SnGe(10-10) surface (#186), 11.2 Å film, hydrogen-capped by DFT-LDA (remark: doubtful: it includes the strain energy of another functional's geometry) => γ (relative to bulk and molecular H2) 0.339 J/m2
Sn2GeSi(10-10) surface (#164), 3.7 Å film, hydrogen-capped by GGA-PBEsol => γ (relative to bulk and molecular H2) 0.224 J/m2
SnSiGe2(010) surface (#26), 7.1 Å film, hydrogen-capped by HSE06 hybrid DFT (remark: doubtful: it includes the strain energy of another functional's geometry) => γ (relative to bulk and molecular H2) 0.335 J/m2
SnGe2(110) surface (#74), 9.9 Å film, hydrogen-capped by r2SCAN+rVV10 (remark: doubtful: it includes the strain energy of another functional's geometry) => γ (relative to bulk and molecular H2) 0.468 J/m2